First-principles data

Task: estimate the r²SCAN with semicore states result for an O atom (bonded to 2 In and 2 Zn at 1.96 to 2.24 Å) in indium zinc oxide (amorphous, 1 In per 2 Zn) (pristine, quenched model 1) (remark: such values missed their lab check; a learned potential made the glass).
Answer: quadrupole coupling C_Q of ¹⁷O 3.30 MHz

Task: estimate the r²SCAN+rVV10//rev-vdW-DF2 result for Ti(CH3CH(CH3)O)3(CH3C(CH3)O) adsorbed on Si-terminated C49-TiSi2(021) (axes a < c < b) (remark: the same calculation in rev-vdW-DF2 missed its lab check).
Answer: formation energy (against Ti(s), CH4(g), H2O(g) and H2(g)) 3.06 eV

Q: What does HSE06 on r²SCAN geometries give for an O atom (bonded to 3 In; 1.75 Å from the defect) at an O vacancy (charge +2; the missing O was bonded to 3 In; nearest metals In at 1.7 Å, In at 2.3 Å, In at 2.4 Å, In at 3.1 Å and In at 3.3 Å) in amorphous InGaZnO_x (In/Ga/Zn molar ratio 10/1/1) (remark: such values missed their lab check; a learned potential made the glass; includes a lasting rearrangement of the glass)?
A: The quadrupole coupling C_Q of ¹⁷O is 5.47 MHz.

Task: estimate the LDA result for TiO₂ in the rutile structure with Al on 2 of the Ti sites and Li on 2 of the interstitial sites in 8 formula units (energetically most favorable arrangement found, no external stress, C2 space group, axes of the rutile parent cell with a ≤ b, single-domain fixed-cell response at 0 K) (remark: the same calculation in r2SCAN+rVV10 missed its lab check; undoped rutile TiO2 comes out much too soft).
Answer: lowest principal static permittivity 28.1, middle principal static permittivity 36.6 and highest principal static permittivity 61.1

Task: estimate the ωB97M-V/C-PCM//B3LYP-D4 result for the Y-O hydrolysis step in acidic wet etching of Y₂O₃ (modeled by the Y(OH)₂(H₂O)-OY(OH)₂(H₂O) cluster) with aqueous H₃O⁺ (1 M etchant, +3 explicit H2O, hydrolytic cleavage) (remark: this method missed its lab check; the change with temperature is unreliable; the metal has fewer neighbors than in many solids, so may react far more easily than its film; the metal may hold too few waters; ωB97M-V's barriers on metals are below measured ones; forms with a further bridge, which can be much lower, were left out).
Answer: log10 of the Eyring rate per bond in s⁻¹ (80 °C, 1 mol/L of etchant) -1.0 and log10 of the Eyring rate per bond in s⁻¹ (160 °C, 1 mol/L of etchant) 1.2

Q: What does r²SCAN give for diffusion of the Al self-interstitial along the metastable form of the coincidence interface of NiAl(110) with N-terminated wurtzite AlN(000-1) (8:11 supercell match, relative rotation 12.4°, with the strain (3.7% and -2.7%) applied to AlN) (remark: this method missed its lab check; an idealized interface; the defect's lowest form includes an antisite, and might come apart; a path might leave an antisite behind; may depend on the cell's width; the clean interface may be only metastable)?
A: The migration barrier (along [001]) is 3.12 eV, the migration barrier in the easiest direction minus the bulk's is 1.22 eV and the migration barrier in the easiest direction minus the bulk's, plus the segregation energy is -4.46 eV.

Task: estimate the optB88-vdW//rev-vdW-DF2 result for the reaction Al(CH3CH(CH3)O)(N(CH3)2)2* → Al(CH3CH(CH3)O)(N(CH3)2)* + N(CH3)2* on Al-terminated Al3Ti(110) (remark: this method puts whole depositions too far uphill).
Answer: reaction energy (each species adsorbed separately) 0.00 eV

Q: What does DD-RSH-CAM give for C on Al's site in zinc-blende AlAs in F-43m?
A: The distance from the C atom to its nearest neighbour, As (charge +1) is 2.12 Å, the displacement of the C atom from the lattice site (charge +1) is 0.02 Å, the distance from the C atom to its nearest neighbour, As (charge 0) is 2.14 Å, the displacement of the C atom from the lattice site (charge 0) is 0.01 Å, the distance from the C atom to its nearest neighbour, As (charge -1) is 2.18 Å and the displacement of the C atom from the lattice site (charge -1) is 0.03 Å.

Task: estimate the r²SCAN result for Hf₀.₅Zr₀.₅O₂:Zn (9.38 cat%) in the monoclinic P21/c phase with compensating V_O on 4.69% of sites (0 GPa, Zr₁₅Hf₁₄Zn₃O₆₁ quasirandom supercell, single configuration) (remark: not checked against measurements).
Answer: calculated band gap (counting any defect levels) 4.11 eV

Task: estimate the r²SCAN molecular dynamics result for one impact of a neutral 6.8 eV Xe atom on clean Pt(111) (45° off normal, 0 K slab, initial line of flight 0.97 and 1.34 Å from two outermost-layer Pt atoms) (remark: one trajectory, not a mean).
Answer: kinetic energy of the atoms that stay (at the run's end, after 393 fs) 1.36 eV, gain in potential energy (at the run's end, after 393 fs) 0.92 eV and energy carried off by the damping that stands for the surrounding solid (at the run's end, after 393 fs) 0.65 eV

Task: estimate the r²SCAN+rVV10//rev-vdW-DF2 result for an adlayer of Cp on Si-terminated tetragonal WSi2(112) (1.66 nm² cell) (remark: not checked against measurements).
Answer: mean formation energy per adsorbate (0.6 per nm², against CH4(g) and H2(g)) 5.45 eV, mean formation energy per adsorbate (1.2 per nm², against CH4(g) and H2(g)) 5.46 eV, mean formation energy per adsorbate (1.8 per nm², against CH4(g) and H2(g)) 5.64 eV, mean formation energy per adsorbate (2.4 per nm², against CH4(g) and H2(g)) 5.68 eV, mean formation energy per adsorbate (3.0 per nm², against CH4(g) and H2(g)) 5.77 eV and mean formation energy per adsorbate (3.6 per nm², against CH4(g) and H2(g)) 5.78 eV

Task: estimate the B2GP-PLYP-D3(BJ)//ωB97X-D3(BJ) result for the gas-phase dissociative ionization e⁻ + Rh(MeCp)(CO)2 → Rh(CO)2⁺ + MeCp + 2 e⁻ (remark: not checked against measurements; a ground state's spin is unsure).
Answer: thermochemical threshold energy at 0 K 12.07 eV